GeRuO<sub>4</sub> in Cmmm by r2SCAN meta-GGA => largest site-resolved magnetic moment 1.07 Bohr magnetons, μ<sub>0M</sub> 0.00 T
ordered CdIn<sub>0.5</sub>Al<sub>0.5</sub>SbTe in C2 by r²SCAN+rVV10 => cell volume per atom 33.2 Å3/atom
Y<sub>3</sub>CN in Fddd by r2SCAN meta-GGA => largest site-resolved magnetic moment 0.04 Bohr magnetons, μ<sub>0M</sub> 0.03 T, magnitude of the spin polarization at the Fermi level 9 %
Ba<sub>9</sub>La<sub>2</sub>Ti<sub>12</sub>O<sub>36</sub> in P3m1, (10-10) surface by r2SCAN meta-GGA => γ<sub>surf</sub> 1.02 J/m^2
Sc4Sb4SeS11 in P1 by r²SCANh => cell volume per atom 22.9 Å3/atom
SrDyAuTe3 in Pnma by r²SCAN+rVV10 => cell volume per atom 30.1 Å3/atom
Mg<sub>6</sub>Pt<sub>5</sub>H<sub>7</sub> in C2/m by r2SCAN meta-GGA => magnetic moment 0.00 Bohr magnetons per atom
AcZrNbO<sub>6</sub> in P-31c by PBE0 (remark: without LO-TO splitting) => highest optical phonon frequency at Γ 735 cm⁻¹
Ga<sub>4</sub>Si<sub>3</sub>P<sub>4</sub>N<sub>12</sub> in P-43n by r2SCAN meta-GGA => E<sub>form</sub> -0.86 eV/atom
ordered Cs<sub>0.875</sub>Li<sub>0.125</sub>Pb in C2/c by HSE06 hybrid DFT => calculated band gap 0.97 eV
Hf3RuOs2 in Cmmm by r2SCAN meta-GGA => r2SCAN plasma frequency 4.00 eV, r2SCAN resistivity of a square wire of width 8 nm at 300 K 33.4 uOhm cm, ρ<sub>ph</sub>(77 K) from Ziman's formula with r2SCAN 0.69 uOhm cm, Drude transport lifetime τ<sub>tr</sub> at T = 300 K 63.4 fs, temperature coefficient of the phonon-limited resistivity at 300 K in r2SCAN 0.365 % per K, resistivity anisotropy ρ<sub>max</sub>/ρ<sub>min</sub> (r2SCAN) 1.14
Lu2CrTh3O12 in Cmme by r2SCAN meta-GGA => modulus of rigidity 58 GPa, Young's modulus (Y) 158 GPa
barium pyrocarbonate in Cm by HSE06 hybrid DFT => magnetic moment 0.00 Bohr magnetons per atom
Ga<sub>2</sub>Al<sub>3</sub>BiSb<sub>3</sub>As in P1 by r2SCAN meta-GGA => ρ 5.10 g/cm³, energy relative to the most stable decomposition products 34 meV/atom, cohesive energy per atom 3.18 eV/atom
RbZnInAs<sub>2</sub> in Pnma, wavelength: 940, thickness: 600, diameter: 5, bias: 1.2, gap: HSE06, bands: hse06 by a photodiode's simulation (drift-diffusion, with HSE06's gap and carriers and r²SCAN's spectrum) => photodiode 3 dB bandwidth 46.57 GHz, photodiode quantum efficiency (QE) at 940 nm 79 %, bandwidth × quantum efficiency 36.84 GHz, saturation photocurrent density 17720.2 A/cm²
Pt2SnO6 in Pm by HSE06 hybrid DFT => calculated band gap 2.98 eV